According to LDA, PdTl2F6 (P-3m1) has a bulk elastic modulus of 53 GPa.
According to PBEsol, tetragonal Fe3GaCd2 (P4/mmm, no. 123) has a bulk elastic modulus of 128 GPa.